Computed values

When an O atom (bonded to 1 Ga and 2 Zn at 1.81 to 2.04 Å) in amorphous GaZnO_x (Ga/Zn = 2/1) (quenched sample no. 7, free of defects) is calculated with r2SCAN with semicore states (remark: such values missed their lab check; a learned potential made the glass; the sign means little, as η is near 1), the quadrupole coupling C_Q of ¹⁷O is 3.40 MHz.
When a C atom (bonded to 3 H and N; one of 8 alike) of intact adsorbed Zr(NMe2)4 on Si(100)-(2×1), with one NH2 and one H on each dimer, and every NH2 on the same side of the row (coverage 0.85 per nm²) is calculated with r2SCAN+rVV10, the bond length C-H is 1.10 Å, the bond length C-N is 1.45 Å and the height above the adsorbate-free surface's top heavy atom is 5.2 Å.
We ran LDA on r2SCAN+rVV10 geometries on a free-standing ZrO2 slab (parent phase: tetragonal P42/nmc, orientation: (101), cation layers: 6) (indexed on a 3.6 × 3.6 × 5.2 Å cell, clean, co-doped with 1 Al for Zr and 1 F for O per 45 Å² cell in the outermost cation layer) (remark: the same calculation in r2SCAN+rVV10 missed its lab check) and found that its segregation energy from the film's middle (negative if favorable) is -0.962 eV per Al.
When a Ga atom (neighbours O at 1.84, 1.90 and 1.90 Å; H at 1.59 Å; nearest metal Ga at 2.95 Å; 1.59 Å from the defect) at an O vacancy holding one H (charge +1; as H on metal; the missing O was bonded to 1 Ga and 3 Zn; nearest metals Ga at 1.9 Å, Zn at 2.1 Å, Zn at 2.7 Å, Ga at 2.8 Å and Zn at 3.1 Å) in amorphous GaZnO_x (Ga/Zn = 1/1) is calculated with LAK on r2SCAN geometries (remark: such values missed their lab check; a learned potential made the glass), the quadrupole coupling C_Q of ⁷¹Ga is 15.9 MHz and the field-gradient asymmetry η is 0.57.
We ran PBEsol on r2SCAN+rVV10 geometries on an MFM capacitor at V = 0 (film: Pca21 Hf0.5Zr0.5O2 (001), both electrodes: TiN (111) with Ti termination) (8 cation planes thick, ordered alloy, rock-salt TiN strained to fit the film, single domain, polarization counted from cubic fluorite, with Ga in place of all the outermost cations and 1/2 O removed for each outermost cation at its top interface, at the top electrode) (remark: the same calculation in r2SCAN+rVV10 missed its lab check; an interface reacted; includes any change in the interface's bonding) and found that its change in the electron barrier on polarization switching (pointing away from the electrode minus toward it) is 0.53 eV.
We ran DFT-HSE06 on the Mg interstitial (Mg_{i}) in zinc-blende aluminum monophosphide (net charge +2 e) and found that its on-site force constant of Mg (in any direction) is 9.9 eV/Å².
We ran DFT-PBEsol on aluminum diffusion along the [001]-tilt Σ13 (510) symmetric grain boundary in bcc Mo (remark: the same calculation in r2SCAN missed its lab check; may depend on the cell's width) and found that its migration barrier of the pair of substitutional Al and a vacancy on Mo sites (along [001]) is 1.72 eV and its migration barrier of the Al interstitial or interstitialcy (along [1-50]) is 4.15 eV.
When a loss peak (mostly the O-H stretch of weakly hydrogen-bonded OH bonded to Si; the lower in wavenumber of 2 such) in the infrared difference spectrum (after less before, reacting groups only, field normal to the surface, 20 cm-1 line width) of the step O-H* + HfI4 → O-HfI3* + HI on OH-terminated α-cristobalite SiO2(101) with 4.9 single Si-OH groups per nm² (cell area 1.6 nm²) is calculated with r2SCAN+rVV10 (remark: such values missed their lab check in r2SCAN+rVV10; the product may have lower forms), the harmonic wavenumber is 3692 cm-1.